Relaxed structures from a DFT study of these cases:
- an N vacancy with added H near the interface of h-BN on monolayer MoS2
- an N vacancy near the interface of h-BN on monolayer MoS2

They can include metastable forms and reference structures, such as a clean host or a free molecule. Learned potentials proposed many of the starting structures, and made any amorphous part.

A periodic cell (B126HMo26N126S52, charge -1), relaxed in r2SCAN+rVV10:
331
Lattice="11.4384 0 0 0 19.8119 0 0 0 16.3476" pbc="T T T"
S 4.524 0.611 1.534
S 1.44 1.372 1.534
S 9.796 2.135 1.542
S 3.645 3.654 1.544
S 0.559 4.414 1.542
S 2.763 6.693 1.538
S 11.117 7.453 1.536
S 8.039 8.212 1.538
S 4.961 8.975 1.531
S 1.879 9.74 1.524
S 10.239 10.501 1.523
S 7.16 11.265 1.521
S 4.079 12.03 1.517
S 1.001 12.793 1.515
S 9.361 13.557 1.515
S 6.28 14.321 1.515
S 3.2 15.082 1.514
S 0.121 15.845 1.514
S 8.48 16.611 1.518
S 5.401 17.372 1.52
S 2.321 18.133 1.521
S 10.677 18.898 1.525
S 7.599 19.663 1.532
S 6.722 2.895 1.552
S 8.917 5.173 1.552
S 5.843 5.931 1.551
Mo 2.761 0.094 3.085
Mo 11.119 0.858 3.09
Mo 8.04 1.621 3.1
Mo 4.963 2.382 3.101
Mo 1.882 3.144 3.097
Mo 10.239 3.907 3.103
Mo 7.161 4.667 3.109
Mo 4.083 5.429 3.102
Mo 1.002 6.191 3.095
Mo 9.36 6.951 3.1
Mo 6.28 7.713 3.098
Mo 3.2 8.477 3.087
Mo 0.121 9.238 3.083
Mo 8.48 9.999 3.083
Mo 5.398 10.763 3.079
Mo 2.319 11.525 3.074
Mo 10.68 12.287 3.072
Mo 7.6 13.049 3.071
Mo 4.519 13.811 3.07
Mo 1.44 14.572 3.069
Mo 9.8 15.335 3.07
Mo 6.72 16.097 3.072
Mo 3.64 16.857 3.073
Mo 0.56 17.62 3.075
Mo 8.919 18.384 3.08
Mo 5.841 19.145 3.084
S 4.522 0.595 4.646
S 1.442 1.361 4.646
S 2.76 6.705 4.65
S 11.123 7.466 4.648
S 8.04 8.227 4.65
S 4.956 8.991 4.643
S 1.879 9.753 4.636
S 10.242 10.513 4.635
S 7.159 11.276 4.633
S 4.076 12.038 4.629
S 1.001 12.798 4.627
S 9.361 13.559 4.626
S 6.279 14.32 4.626
S 3.198 15.079 4.626
S 0.121 15.839 4.627
S 8.479 16.601 4.629
S 5.4 17.36 4.631
S 2.32 18.121 4.633
S 10.678 18.884 4.637
S 7.599 19.645 4.643
S 9.8 2.125 4.654
S 6.721 2.886 4.662
S 3.642 3.652 4.656
S 0.564 4.417 4.654
S 8.922 5.177 4.662
S 5.84 5.94 4.661
N 6.36 0.354 7.946
B 6.633 1.772 7.94
N 7.995 2.24 7.924
N 5.543 2.712 7.941
B 8.266 3.658 7.934
B 5.818 4.129 7.939
N 9.631 4.128 7.933
N 7.178 4.6 7.897
N 4.726 5.072 7.931
B 9.9 5.543 7.939
B 7.45 6.013 7.942
N 11.264 6.015 7.94
B 5.001 6.486 7.945
N 8.813 6.488 7.934
B 2.549 6.958 7.944
N 6.361 6.96 7.946
B 0.096 7.429 7.946
N 3.91 7.431 7.947
N 1.459 7.903 7.936
B 1.731 9.316 7.949
B 0.913 11.674 7.948
N 2.275 12.146 7.939
B 2.547 13.561 7.934
B 0.095 14.033 7.937
N 3.91 14.033 7.948
N 1.458 14.506 7.918
N 10.444 14.977 7.944
B 4.181 15.449 7.948
B 1.73 15.922 7.941
N 3.092 16.393 7.948
B 8.266 16.864 7.948
N 7.177 17.807 7.938
B 7.45 19.224 7.945
B 2.548 0.357 8.037
B 0.097 0.828 8.03
N 3.909 0.826 8.012
B 9.084 1.3 7.964
N 10.447 1.769 7.997
B 4.183 2.243 7.993
B 1.731 2.714 8.026
N 3.092 3.184 8.001
B 10.718 3.186 7.983
N 0.642 3.656 7.998
B 3.367 4.6 7.967
B 0.914 5.071 7.966
N 2.276 5.543 7.952
B 9.083 7.9 7.975
B 6.634 8.371 7.997
N 10.445 8.375 7.964
B 4.183 8.844 7.976
N 7.995 8.846 8.011
N 5.544 9.317 8.011
N 3.093 9.789 7.963
B 10.717 9.788 7.981
N 0.64 10.261 7.954
B 8.266 10.258 8.036
B 5.816 10.73 8.031
N 9.628 10.732 8.017
B 3.365 11.202 7.971
N 4.727 11.675 8.006
B 9.899 12.146 7.998
B 7.449 12.617 8.031
N 11.261 12.618 7.954
B 4.999 13.088 7.991
N 8.81 13.09 8.01
N 6.36 13.561 8.008
B 9.082 14.504 7.973
B 6.632 14.976 7.974
N 7.993 15.448 7.962
N 5.543 15.92 7.951
B 10.718 16.393 7.951
N 0.641 16.865 7.959
B 5.815 17.337 7.95
N 9.629 17.336 7.952
B 3.364 17.81 7.981
B 0.914 18.282 8.003
N 4.726 18.28 7.969
N 2.275 18.752 8.019
B 9.902 18.753 7.976
N 11.264 19.223 8.014
B 4.998 19.697 7.979
N 8.813 19.694 7.955
N 1.459 1.298 8.052
N 7.177 11.203 8.054
N 8.282 3.641 11.126
N 5.79 4.122 11.13
N 7.452 6.042 11.128
N 2.546 0.352 11.236
B 6.363 0.369 11.232
N 0.098 0.821 11.225
B 3.908 0.831 11.22
B 1.457 1.298 11.227
N 9.088 1.29 11.175
N 6.632 1.773 11.213
B 10.445 1.769 11.19
N 4.172 2.237 11.181
B 8.002 2.258 11.162
N 1.726 2.71 11.22
B 5.538 2.732 11.166
B 3.089 3.185 11.194
N 10.722 3.179 11.176
B 0.636 3.655 11.21
B 9.612 4.118 11.164
N 3.352 4.599 11.18
N 0.907 5.072 11.229
B 4.731 5.057 11.167
B 2.27 5.54 11.219
N 9.895 5.544 11.214
B 11.248 6.011 11.232
N 4.998 6.487 11.215
B 8.792 6.489 11.165
N 2.546 6.959 11.241
B 6.375 6.954 11.165
N 0.095 7.432 11.238
B 3.916 7.422 11.235
B 1.457 7.898 11.246
N 9.087 7.914 11.178
N 6.633 8.387 11.178
B 10.443 8.375 11.219
N 4.182 8.847 11.238
B 7.995 8.849 11.193
N 1.731 9.319 11.249
B 5.546 9.318 11.219
B 3.094 9.786 11.246
N 10.72 9.795 11.237
B 0.643 10.261 11.246
N 8.269 10.27 11.226
N 5.816 10.739 11.236
B 9.63 10.736 11.236
N 3.366 11.206 11.245
B 7.179 11.208 11.235
N 0.916 11.679 11.246
B 4.728 11.678 11.243
B 2.278 12.148 11.246
N 9.903 12.153 11.243
N 7.451 12.625 11.243
B 11.265 12.621 11.245
N 5 13.095 11.245
B 8.813 13.095 11.244
N 2.55 13.565 11.245
B 6.362 13.567 11.245
N 0.099 14.037 11.245
B 3.912 14.037 11.245
B 1.461 14.508 11.245
N 9.086 14.51 11.245
N 6.634 14.982 11.246
B 10.448 14.98 11.245
N 4.184 15.452 11.246
B 7.996 15.454 11.245
N 1.733 15.922 11.245
B 5.546 15.926 11.247
B 3.095 16.396 11.246
N 10.72 16.393 11.245
B 0.643 16.866 11.245
N 8.268 16.867 11.244
N 5.817 17.339 11.249
B 9.63 17.338 11.243
N 3.367 17.809 11.246
B 7.179 17.815 11.244
N 0.915 18.277 11.245
B 4.729 18.287 11.246
N 9.903 18.748 11.235
B 2.276 18.753 11.244
N 7.45 19.225 11.236
B 11.263 19.224 11.235
N 4.999 19.696 11.239
B 8.813 19.699 11.216
B 7.176 4.601 11.557
H 7.18 4.601 12.775
B 2.545 0.367 14.445
N 1.454 1.307 14.43
N 7.174 11.206 14.429
B 0.092 0.838 14.458
N 3.907 0.838 14.485
N 10.44 1.778 14.521
B 1.727 2.723 14.466
N 3.09 3.193 14.517
N 0.635 3.663 14.499
B 0.91 5.077 14.533
N 2.274 5.548 14.546
N 1.455 7.906 14.547
B 6.631 8.371 14.548
N 10.44 8.376 14.533
B 4.181 8.847 14.523
N 7.991 8.847 14.51
B 1.727 9.32 14.531
N 5.542 9.317 14.487
N 3.09 9.792 14.519
B 10.712 9.79 14.503
N 0.636 10.264 14.525
B 8.262 10.26 14.456
B 5.813 10.732 14.452
N 9.623 10.736 14.467
B 3.362 11.206 14.509
B 0.909 11.678 14.532
N 4.724 11.678 14.473
B 9.895 12.15 14.484
N 2.272 12.151 14.541
B 7.445 12.62 14.451
N 11.257 12.624 14.528
B 4.995 13.093 14.49
N 8.806 13.095 14.472
B 2.544 13.566 14.549
N 6.356 13.566 14.474
B 0.091 14.039 14.546
N 3.906 14.038 14.534
B 9.079 14.51 14.51
B 6.628 14.982 14.51
N 10.441 14.984 14.539
B 4.178 15.455 14.536
N 7.99 15.455 14.521
B 1.726 15.929 14.541
N 5.539 15.927 14.534
N 3.089 16.4 14.535
B 10.714 16.401 14.529
N 0.638 16.873 14.521
B 8.262 16.872 14.534
B 5.811 17.344 14.535
N 9.625 17.345 14.526
B 3.361 17.818 14.501
N 7.173 17.816 14.547
B 0.91 18.29 14.475
N 4.722 18.288 14.516
N 2.272 18.761 14.46
B 9.897 18.763 14.507
N 11.259 19.232 14.465
B 4.995 19.706 14.521
N 8.807 19.705 14.541
N 6.356 0.364 14.575
B 9.078 1.312 14.58
B 4.182 2.254 14.551
B 10.71 3.194 14.558
B 3.367 4.606 14.576
N 11.258 6.019 14.576
B 4.998 6.49 14.65
B 2.546 6.962 14.555
B 0.092 7.433 14.551
N 3.909 7.434 14.573
B 9.077 7.901 14.569
N 1.454 14.512 14.565
B 7.446 19.234 14.555
B 6.629 1.781 14.655
N 7.991 2.251 14.703
N 5.54 2.723 14.687
N 9.622 4.133 14.691
N 4.726 5.076 14.696
B 9.896 5.548 14.653
N 8.806 6.49 14.693
N 6.36 6.961 14.681
B 8.258 3.668 14.803
B 5.819 4.137 14.799
B 7.445 6.013 14.796
N 7.174 4.607 15.009

A periodic cell (B126HMo26N126S52, charge +1), relaxed in r2SCAN+rVV10:
331
Lattice="11.4384 0 0 0 19.8119 0 0 0 16.3476" pbc="T T T"
S 7.997 0.699 1.53
S 4.917 1.46 1.527
S 1.837 2.224 1.528
S 10.198 2.984 1.526
S 7.117 3.74 1.52
S 4.031 4.506 1.518
S 0.955 5.274 1.522
S 9.323 6.036 1.517
S 6.236 6.8 1.496
S 3.149 7.568 1.515
S 0.078 8.329 1.52
S 8.443 9.095 1.516
S 5.354 9.86 1.517
S 2.275 10.617 1.522
S 10.638 11.378 1.525
S 7.558 12.143 1.525
S 4.477 12.902 1.527
S 1.398 13.661 1.529
S 9.756 14.425 1.531
S 6.677 15.187 1.531
S 3.6 15.947 1.532
S 0.519 16.709 1.533
S 8.876 17.471 1.533
S 5.799 18.231 1.532
S 2.72 18.992 1.532
S 11.077 19.753 1.532
Mo 6.238 0.196 3.086
Mo 3.159 0.959 3.085
Mo 0.078 1.72 3.084
Mo 8.437 2.48 3.08
Mo 5.356 3.242 3.076
Mo 2.275 4.006 3.077
Mo 10.636 4.767 3.076
Mo 7.557 5.529 3.063
Mo 4.474 6.293 3.062
Mo 1.395 7.056 3.073
Mo 9.757 7.818 3.071
Mo 6.677 8.581 3.061
Mo 3.595 9.343 3.072
Mo 0.517 10.104 3.078
Mo 8.878 10.868 3.077
Mo 5.798 11.63 3.078
Mo 2.717 12.389 3.082
Mo 11.076 13.152 3.084
Mo 7.997 13.916 3.085
Mo 4.918 14.676 3.086
Mo 1.839 15.438 3.088
Mo 10.197 16.201 3.089
Mo 7.117 16.963 3.089
Mo 4.04 17.724 3.089
Mo 0.96 18.486 3.089
Mo 9.317 19.247 3.088
S 7.997 0.707 4.641
S 4.918 1.47 4.639
S 1.838 2.232 4.638
S 10.196 2.992 4.636
S 7.116 3.756 4.628
S 4.036 4.52 4.627
S 0.955 5.279 4.631
S 9.313 6.039 4.625
S 6.236 6.802 4.614
S 3.157 7.563 4.624
S 0.076 8.325 4.63
S 8.434 9.086 4.625
S 5.359 9.847 4.625
S 2.278 10.608 4.633
S 10.636 11.37 4.636
S 7.557 12.134 4.636
S 4.479 12.894 4.638
S 1.399 13.655 4.641
S 9.755 14.42 4.642
S 6.677 15.183 4.643
S 3.601 15.945 4.644
S 0.519 16.708 4.645
S 8.876 17.472 4.645
S 5.799 18.233 4.645
S 2.721 18.996 4.644
S 11.078 19.758 4.644
N 6.237 0.086 7.929
B 6.51 1.501 7.948
N 0.518 3.388 7.946
B 0.79 4.802 7.949
B 11.411 7.161 7.94
N 1.335 7.632 7.934
N 10.32 8.105 7.947
B 1.607 9.048 7.927
N 2.969 9.519 7.943
B 10.594 9.521 7.932
N 0.518 9.992 7.919
N 9.504 10.463 7.943
B 3.241 10.936 7.946
B 0.79 11.409 7.947
N 6.237 13.294 7.949
B 7.327 18.953 7.944
B 4.875 19.425 7.946
B 2.424 0.084 7.98
N 3.785 0.557 7.954
B 11.411 0.555 7.98
N 1.334 1.028 7.97
B 8.961 1.028 7.955
N 10.322 1.5 7.959
B 4.059 1.972 7.957
N 7.871 1.973 7.957
B 1.607 2.443 7.953
N 5.421 2.445 7.968
N 2.97 2.916 7.961
B 10.594 2.915 7.955
B 8.143 3.388 7.982
B 5.693 3.859 8.001
N 9.505 3.86 7.975
B 3.242 4.33 7.977
N 7.054 4.332 8.02
N 4.604 4.803 8.015
N 2.153 5.274 7.963
B 9.777 5.274 7.977
B 7.326 5.746 8.026
N 11.138 5.746 7.953
B 4.875 6.217 8.019
N 8.687 6.218 8.011
B 2.424 6.689 7.962
N 6.237 6.69 8.046
N 3.786 7.16 7.997
B 8.959 7.633 7.984
B 6.509 8.105 8.012
B 4.058 8.576 7.976
N 7.87 8.576 7.997
N 5.42 9.047 7.994
B 8.143 9.992 7.963
B 5.692 10.464 7.963
N 7.054 10.934 7.957
N 4.603 11.407 7.95
N 2.152 11.88 7.957
B 9.778 11.88 7.958
B 7.327 12.351 7.951
N 11.14 12.352 7.974
B 4.875 12.823 7.956
N 8.689 12.822 7.966
B 2.424 13.296 7.994
N 3.785 13.767 7.984
B 11.412 13.767 8.02
N 1.335 14.238 8.04
B 8.962 14.238 7.993
B 6.51 14.71 7.962
N 10.323 14.709 8.037
B 4.058 15.182 7.996
N 7.872 15.181 7.98
N 5.42 15.653 7.969
N 2.968 16.125 8.035
B 8.145 16.596 7.985
B 5.692 17.067 7.96
N 9.506 17.067 8.023
B 3.24 17.539 8.01
N 7.055 17.538 7.952
B 0.79 18.01 8.043
N 4.602 18.011 7.966
N 2.151 18.482 8.022
B 9.778 18.481 8.002
N 11.139 18.953 8.02
N 8.689 19.425 7.96
B 1.607 15.653 8.056
B 10.596 16.124 8.05
N 0.518 16.596 8.075
B 6.238 6.692 11.116
B 7.871 1.972 11.25
B 5.42 2.442 11.242
B 2.969 2.916 11.249
N 8.144 3.39 11.241
N 5.693 3.862 11.225
B 9.507 3.86 11.242
N 3.242 4.334 11.24
B 7.055 4.327 11.207
B 4.602 4.8 11.207
B 2.152 5.277 11.24
N 9.778 5.278 11.241
N 7.327 5.75 11.186
B 11.142 5.749 11.246
N 4.877 6.221 11.186
B 8.695 6.221 11.206
N 2.425 6.693 11.238
B 3.782 7.167 11.205
B 1.335 7.638 11.244
N 8.962 7.636 11.223
N 6.51 8.106 11.186
B 10.326 8.11 11.239
N 4.059 8.579 11.221
B 7.877 8.583 11.206
N 1.608 9.051 11.25
B 5.417 9.056 11.205
B 2.967 9.526 11.238
N 8.144 9.994 11.238
N 5.693 10.466 11.238
B 9.507 10.468 11.246
B 7.055 10.94 11.24
B 4.602 11.412 11.246
N 2.424 0.088 11.26
B 6.237 0.085 11.257
B 3.785 0.557 11.256
N 11.411 0.56 11.262
B 1.335 1.03 11.259
N 8.96 1.032 11.26
N 6.509 1.503 11.254
B 10.323 1.502 11.258
N 4.058 1.975 11.254
N 1.608 2.447 11.26
N 10.595 2.919 11.258
B 0.519 3.389 11.256
N 0.791 4.806 11.256
N 11.413 7.165 11.251
N 10.595 9.523 11.251
B 0.519 9.997 11.251
N 3.241 10.938 11.251
N 0.79 11.409 11.256
B 2.151 11.883 11.254
N 9.777 11.881 11.257
N 7.326 12.352 11.255
B 11.139 12.355 11.256
N 4.875 12.824 11.257
B 8.688 12.826 11.255
N 2.424 13.296 11.258
B 6.237 13.297 11.255
B 3.785 13.769 11.256
N 11.411 13.768 11.258
B 1.334 14.241 11.257
N 8.96 14.239 11.259
N 6.509 14.71 11.259
B 10.322 14.712 11.257
N 4.058 15.182 11.259
B 7.871 15.183 11.258
N 1.607 15.654 11.258
B 5.419 15.654 11.258
B 2.968 16.126 11.257
N 10.594 16.126 11.259
B 0.517 16.598 11.257
N 8.143 16.598 11.26
N 5.692 17.069 11.259
B 9.505 17.069 11.258
N 3.241 17.541 11.259
B 7.053 17.54 11.258
N 0.79 18.013 11.259
B 4.602 18.012 11.258
B 2.151 18.484 11.258
N 9.777 18.485 11.26
N 7.326 18.956 11.26
B 11.139 18.956 11.259
N 4.875 19.428 11.259
B 8.688 19.427 11.259
H 6.232 6.709 13.162
N 6.234 6.7 14.202
B 7.372 5.713 14.447
N 0.52 16.605 14.442
B 2.424 0.091 14.535
B 11.412 0.56 14.538
N 1.334 1.035 14.548
N 5.421 2.457 14.547
B 8.152 3.383 14.545
B 5.69 3.859 14.508
B 3.227 4.33 14.549
N 7.056 4.338 14.497
N 4.598 4.81 14.5
B 9.786 5.273 14.547
B 4.813 6.205 14.454
N 8.688 6.224 14.5
N 3.78 7.167 14.512
B 8.964 7.645 14.518
B 6.518 8.178 14.463
B 4.05 8.591 14.524
N 7.868 8.59 14.515
N 5.419 9.061 14.517
N 2.152 11.888 14.547
N 11.141 12.361 14.534
B 2.425 13.307 14.515
N 3.786 13.777 14.529
B 11.414 13.778 14.491
N 1.337 14.247 14.472
B 8.964 14.251 14.523
N 10.325 14.719 14.478
B 4.058 15.194 14.519
N 7.874 15.191 14.538
B 1.609 15.663 14.459
N 5.42 15.664 14.548
N 2.97 16.135 14.48
B 10.597 16.134 14.465
B 8.146 16.606 14.532
N 9.508 17.075 14.494
B 3.242 17.549 14.505
B 0.791 18.018 14.472
N 4.603 18.021 14.549
N 2.152 18.491 14.493
B 9.78 18.488 14.514
N 11.14 18.961 14.497
N 6.238 0.096 14.586
N 3.786 0.568 14.561
B 8.964 1.031 14.566
B 6.511 1.506 14.569
N 10.323 1.506 14.562
B 4.056 1.978 14.56
N 7.873 1.98 14.568
B 1.604 2.446 14.569
N 2.967 2.923 14.563
B 10.597 2.916 14.57
N 0.517 3.394 14.578
N 9.505 3.866 14.553
B 0.786 4.805 14.574
N 2.149 5.281 14.559
N 11.137 5.753 14.567
B 2.407 6.693 14.556
B 11.406 7.167 14.569
N 1.329 7.64 14.576
N 10.315 8.112 14.557
B 1.603 9.057 14.574
N 2.969 9.526 14.558
B 10.593 9.533 14.573
N 0.516 9.999 14.582
B 8.147 10.018 14.559
B 5.692 10.491 14.56
N 9.505 10.475 14.571
B 3.24 10.949 14.56
N 7.053 10.948 14.567
B 0.79 11.419 14.556
N 4.602 11.419 14.566
B 9.78 11.895 14.555
B 7.328 12.37 14.569
B 4.875 12.84 14.56
N 8.69 12.834 14.551
N 6.237 13.306 14.569
B 6.511 14.723 14.556
B 5.693 17.078 14.556
N 7.056 17.549 14.564
B 7.329 18.961 14.572
B 4.876 19.434 14.568
N 8.69 19.432 14.558

A periodic cell (B126HMo26N126S52, net moment 1 μB), relaxed in r2SCAN+rVV10:
331
Lattice="11.4384 0 0 0 19.8119 0 0 0 16.3476" pbc="T T T"
S 4.388 0.277 1.522
S 1.306 1.039 1.521
S 9.664 1.804 1.522
S 6.587 2.565 1.522
S 3.509 3.328 1.521
S 0.426 4.091 1.521
S 8.784 4.853 1.521
S 5.709 5.614 1.521
S 2.628 6.377 1.522
S 10.985 7.138 1.522
S 7.905 7.897 1.522
S 4.826 8.661 1.522
S 1.747 9.423 1.522
S 10.106 10.183 1.522
S 7.025 10.945 1.522
S 3.944 11.71 1.522
S 0.867 12.471 1.522
S 9.228 13.233 1.522
S 6.145 13.997 1.522
S 3.065 14.758 1.521
S 11.427 15.52 1.522
S 8.348 16.283 1.522
S 5.266 17.043 1.522
S 2.187 17.803 1.521
S 10.546 18.567 1.522
S 7.466 19.329 1.522
Mo 10.985 0.533 3.077
Mo 7.906 1.295 3.077
Mo 4.827 2.056 3.077
Mo 1.747 2.819 3.077
Mo 10.104 3.583 3.077
Mo 7.027 4.344 3.077
Mo 3.949 5.106 3.077
Mo 0.867 5.868 3.077
Mo 9.225 6.629 3.077
Mo 6.147 7.391 3.077
Mo 3.067 8.154 3.077
Mo 11.425 8.915 3.077
Mo 8.345 9.675 3.078
Mo 5.265 10.439 3.077
Mo 2.186 11.202 3.077
Mo 10.546 11.963 3.077
Mo 7.466 12.725 3.077
Mo 4.385 13.489 3.077
Mo 1.307 14.25 3.078
Mo 9.668 15.012 3.078
Mo 6.586 15.774 3.078
Mo 3.506 16.535 3.078
Mo 0.428 17.297 3.078
Mo 8.787 18.059 3.078
Mo 5.707 18.82 3.077
Mo 2.627 19.581 3.077
S 4.387 0.277 4.633
S 1.306 1.04 4.633
S 9.664 1.804 4.633
S 6.587 2.565 4.632
S 3.509 3.327 4.632
S 0.426 4.091 4.632
S 8.784 4.853 4.632
S 5.709 5.614 4.632
S 2.628 6.377 4.632
S 10.985 7.138 4.632
S 7.905 7.897 4.633
S 4.826 8.661 4.632
S 1.747 9.423 4.632
S 10.106 10.183 4.633
S 7.025 10.945 4.633
S 3.944 11.71 4.633
S 0.867 12.471 4.633
S 9.227 13.233 4.633
S 6.145 13.997 4.633
S 3.065 14.758 4.634
S 11.427 15.52 4.634
S 8.348 16.283 4.633
S 5.266 17.044 4.633
S 2.187 17.803 4.633
S 10.546 18.567 4.633
S 7.466 19.329 4.633
N 6.401 0.457 7.95
B 6.674 1.871 7.944
N 8.036 2.343 7.933
B 8.309 3.757 7.918
B 5.856 4.229 7.93
N 9.671 4.229 7.942
N 7.218 4.701 7.89
N 4.766 5.173 7.947
B 9.943 5.644 7.926
B 7.491 6.117 7.884
B 5.039 6.588 7.919
N 8.854 6.588 7.889
N 6.401 7.061 7.89
B 0.138 7.531 7.94
N 3.95 7.532 7.933
N 1.499 8.003 7.942
B 9.126 8.005 7.918
B 6.675 8.477 7.928
N 10.487 8.476 7.934
B 4.224 8.947 7.941
N 8.036 8.948 7.945
B 1.772 9.419 7.94
N 3.134 9.891 7.946
N 1.499 14.607 7.939
B 1.772 16.023 7.935
N 3.134 16.494 7.938
N 0.683 16.966 7.939
B 7.491 19.324 7.947
B 2.589 0.457 8.017
B 0.139 0.928 8.014
N 3.951 0.929 8.011
N 1.5 1.4 8.049
B 9.127 1.399 7.959
N 10.488 1.871 8
B 4.222 2.344 8.008
N 5.583 2.815 7.962
N 3.133 3.287 8.041
B 10.761 3.286 7.996
N 0.683 3.758 8.037
B 3.405 4.701 7.999
B 0.955 5.172 8
N 2.316 5.644 7.998
N 11.305 6.115 7.956
B 2.588 7.059 7.955
N 5.586 9.42 7.958
B 10.759 9.892 7.961
N 0.682 10.363 7.952
B 8.308 10.363 8
B 5.858 10.834 8.005
N 9.67 10.835 8.005
B 3.407 11.306 7.968
N 7.219 11.306 8.041
B 0.955 11.778 7.962
N 4.769 11.777 8.007
N 2.317 12.249 7.957
B 9.942 12.25 8.018
N 11.303 12.721 7.986
B 5.041 13.192 8.015
B 2.59 13.664 7.956
B 0.137 14.136 7.969
N 3.952 14.135 7.977
B 9.124 14.607 8.021
B 6.674 15.078 8.02
N 10.486 15.079 7.982
B 4.224 15.55 7.965
N 8.035 15.55 8.017
N 5.585 16.021 7.984
B 10.759 16.494 7.959
B 8.308 16.965 7.976
B 5.857 17.437 7.964
N 9.67 17.437 7.96
B 3.406 17.91 7.957
N 7.219 17.909 7.957
B 0.956 18.382 7.966
N 4.768 18.382 7.959
N 2.317 18.854 7.979
B 9.943 18.853 7.961
N 11.305 19.325 7.983
B 5.039 19.797 7.971
N 8.854 19.796 7.951
B 1.772 2.815 8.05
B 7.491 12.721 8.055
N 8.852 13.192 8.053
N 6.402 13.663 8.05
B 7.218 4.696 11.125
N 7.491 6.117 11.06
B 8.859 6.591 11.125
B 6.397 7.064 11.125
B 6.401 0.456 11.249
N 9.124 1.4 11.244
N 6.674 1.872 11.232
B 10.486 1.872 11.245
N 4.223 2.344 11.245
B 8.035 2.342 11.22
B 5.584 2.814 11.221
B 3.134 3.287 11.245
N 10.758 3.288 11.234
B 0.682 3.759 11.244
N 8.307 3.759 11.176
N 5.858 4.23 11.178
B 9.67 4.23 11.194
N 3.407 4.703 11.235
N 0.955 5.174 11.244
B 4.767 5.174 11.195
B 2.317 5.646 11.243
N 9.942 5.646 11.178
B 11.305 6.117 11.222
N 5.041 6.589 11.178
N 2.59 7.061 11.244
N 0.138 7.532 11.234
B 3.95 7.533 11.222
B 1.5 8.004 11.248
N 9.126 8.003 11.177
N 6.674 8.475 11.177
B 10.488 8.476 11.222
N 4.223 8.947 11.234
B 8.036 8.947 11.194
B 5.584 9.42 11.221
N 10.759 9.89 11.246
N 8.308 10.361 11.234
N 5.857 10.833 11.245
B 9.67 10.834 11.245
B 7.218 11.305 11.245
N 2.589 0.457 11.256
N 0.137 0.929 11.254
B 3.95 0.928 11.253
B 1.499 1.4 11.255
N 1.772 2.816 11.252
N 1.772 9.419 11.254
B 3.133 9.891 11.251
B 0.682 10.362 11.255
N 3.406 11.306 11.256
N 0.955 11.777 11.257
B 4.767 11.777 11.254
B 2.316 12.249 11.257
N 9.942 12.248 11.254
N 7.491 12.72 11.253
B 11.304 12.721 11.256
N 5.039 13.192 11.256
B 8.852 13.192 11.254
N 2.588 13.664 11.256
B 6.401 13.664 11.255
N 0.138 14.136 11.255
B 3.95 14.136 11.256
B 1.499 14.608 11.256
N 9.125 14.608 11.254
N 6.674 15.079 11.255
B 10.487 15.08 11.255
N 4.223 15.551 11.255
B 8.036 15.551 11.255
N 1.771 16.023 11.255
B 5.584 16.023 11.255
B 3.133 16.495 11.255
N 10.759 16.495 11.255
B 0.682 16.967 11.255
N 8.308 16.967 11.255
N 5.857 17.438 11.255
B 9.67 17.438 11.255
N 3.406 17.91 11.255
B 7.219 17.91 11.255
N 0.955 18.382 11.255
B 4.768 18.381 11.255
B 2.316 18.853 11.256
N 9.942 18.854 11.256
N 7.491 19.325 11.254
B 11.303 19.325 11.255
N 5.04 19.797 11.254
B 8.852 19.797 11.253
H 7.492 6.117 13.118
N 1.499 1.4 14.448
B 1.771 2.815 14.443
B 7.49 12.721 14.445
N 8.851 13.193 14.448
B 2.587 0.457 14.483
B 0.138 0.929 14.484
N 3.948 0.927 14.491
B 9.126 1.396 14.549
N 10.487 1.871 14.497
B 4.22 2.341 14.497
N 3.133 3.287 14.453
B 10.758 3.287 14.499
N 0.682 3.758 14.456
B 3.408 4.702 14.495
B 0.958 5.173 14.5
N 2.318 5.645 14.498
B 7.491 6.117 14.486
B 10.759 9.895 14.546
B 8.307 10.362 14.498
B 5.856 10.838 14.502
N 9.669 10.835 14.494
B 3.406 11.309 14.536
N 7.218 11.306 14.458
B 0.954 11.78 14.54
N 4.767 11.78 14.496
N 2.316 12.252 14.546
B 9.94 12.25 14.482
N 11.301 12.722 14.517
B 5.04 13.194 14.488
B 2.588 13.666 14.549
N 6.401 13.664 14.453
B 0.135 14.136 14.537
N 3.95 14.136 14.528
B 9.123 14.607 14.483
B 6.673 15.078 14.484
N 10.484 15.079 14.523
N 8.034 15.55 14.488
B 4.222 15.551 14.54
N 5.584 16.021 14.521
B 10.757 16.494 14.547
B 8.307 16.964 14.529
B 5.855 17.436 14.542
N 9.668 17.436 14.545
B 3.404 17.91 14.549
N 7.217 17.907 14.547
B 0.954 18.382 14.538
N 4.766 18.381 14.546
N 2.315 18.854 14.524
B 9.942 18.852 14.542
N 11.304 19.325 14.52
B 5.037 19.796 14.533
N 6.4 0.453 14.557
B 6.672 1.868 14.574
N 8.036 2.336 14.59
N 5.58 2.809 14.559
B 8.307 3.751 14.616
B 5.855 4.222 14.602
N 9.669 4.23 14.563
N 4.768 5.174 14.557
B 9.949 5.647 14.605
N 11.31 6.116 14.562
B 5.034 6.593 14.612
B 2.587 7.061 14.55
B 0.139 7.533 14.575
N 3.945 7.536 14.588
N 1.499 8.006 14.561
B 9.131 8.007 14.614
B 6.669 8.482 14.605
N 10.491 8.481 14.588
N 8.035 8.948 14.561
B 4.221 8.951 14.575
B 1.771 9.422 14.563
N 5.582 9.426 14.563
N 3.132 9.894 14.559
N 0.682 10.366 14.55
N 1.498 14.608 14.567
B 1.77 16.023 14.571
N 3.133 16.495 14.569
N 0.681 16.967 14.567
B 7.49 19.323 14.559
N 8.853 19.794 14.553
N 7.214 4.68 14.674
N 8.873 6.596 14.675
N 6.386 7.075 14.674
